N12 gives the point defect C_{O} (site 1 of 4) in CaGa4O7 (C2/c) (1 in 14) a net magnetic moment of the simulation cell (spin only) of 2 Bohr magnetons and a highest spin moment of any atom of 0.845 Bohr magnetons.
r²SCAN gives the point defect Pb_{In} (site 3 of 4) in In4NP2As (P1) (1 in 16) (remark: doubtful: the moment doesn't fit the electron count, so bands are partly filled on this k-mesh) a net magnetic moment of the simulation cell (spin only) of 0.781 Bohr magnetons and a highest spin moment of any atom of 0.172 Bohr magnetons.
LDA predicts that the point defect Te_{Ag} in delafossite AgInO2 (R-3m) (14.3% Te) (remark: doubtful) has a net magnetic moment of the simulation cell (spin only) of 0.122 Bohr magnetons and a highest spin moment of any atom of 0.027 Bohr magnetons.
LDA predicts that a neutral Br vacancy (next to 3 V) in a sheet of V2CdBr6 (27-atom cell) (remark: not the ground state) has a net magnetic moment of the simulation cell (spin only) of 19 Bohr magnetons and a highest spin moment of any atom of 3.068 Bohr magnetons.
PBEsol predicts that the neutral point defect Zr_{i} in vacancy-ordered double perovskite Cs2ZrCl6 (36-atom cell) (remark: doubtful: the moment doesn't fit the electron count, so bands are partly filled on this k-mesh) has a net magnetic moment of the simulation cell (spin only) of 2.234 Bohr magnetons and a highest spin moment of any atom of 0.875 Bohr magnetons.
MS2 gives the point defect Ga_{Si} (site 3 of 4) in SnSi2N4 (Pm) (1 in 8) a net magnetic moment of the simulation cell (spin only) of 1 Bohr magnetons and a highest spin moment of any atom of 0.114 Bohr magnetons.
HSE06 gives In substituting for Al in NiAl2O4 (I41/amd) (1 in 8) a net magnetic moment of the simulation cell (spin only) of 8 Bohr magnetons and a highest spin moment of any atom of 1.728 Bohr magnetons.
PBEsol gives a neutral Co vacancy in Ca3CoRhO6 (R-3c) (44-atom cell) a net magnetic moment of the simulation cell (spin only) of 13.37 Bohr magnetons and a highest spin moment of any atom of 2.700 Bohr magnetons.
B3PW91 gives the neutral point defect V_{F} in Fr2AgGaF6 (Fm-3m) (30-atom cell) (remark: doubtful) a net magnetic moment of the simulation cell (spin only) of 0.500 Bohr magnetons and a highest spin moment of any atom of 0.167 Bohr magnetons.
PBEsol predicts that the point defect Hf_{Bi} in LiBiO3 (R3c) (1 in 8) has a net magnetic moment of the simulation cell (spin only) of 0.994 Bohr magnetons and a highest spin moment of any atom of 0.084 Bohr magnetons.
PBEsol predicts that C substituting for O (5-fold site) in Cd2SnO4 (Pbam) (1 in 16) has a net magnetic moment of the simulation cell (spin only) of 2 Bohr magnetons and a highest spin moment of any atom of 0.865 Bohr magnetons.
r2SCAN+rVV10 predicts that the neutral point defect v_{O} (site 3 of 4) in MgMnVP2O8F2 (P-1) (30-atom cell) has a net magnetic moment of the simulation cell (spin only) of 12 Bohr magnetons and a highest spin moment of any atom of 3.903 Bohr magnetons.
r²SCAN predicts that a vanadium-on-Sc substitution in wolframite-type ScNbO4 (1 in 4) has a net magnetic moment of the simulation cell (spin only) of 2 Bohr magnetons and a highest spin moment of any atom of 1.613 Bohr magnetons.
r²SCAN gives a neutral As vacancy (site 3 of 8) in Ga3Al5As8 (Pm) (32-atom cell) a net magnetic moment of the simulation cell (spin only) of 0.968 Bohr magnetons and a highest spin moment of any atom of 0.114 Bohr magnetons.
r²SCAN gives the point defect W_{Al} in 2H-AgAlO2 (1 in 8) (remark: doubtful: the moment doesn't fit the electron count, so bands are partly filled on this k-mesh) a net magnetic moment of the simulation cell (spin only) of 2.562 Bohr magnetons and a highest spin moment of any atom of 1.329 Bohr magnetons.
PBEsol predicts that the point defect W_{V} in wolframite-type InVO4 (P2/c) (1 in 4) has a net magnetic moment of the simulation cell (spin only) of 1 Bohr magnetons and a highest spin moment of any atom of 0.279 Bohr magnetons.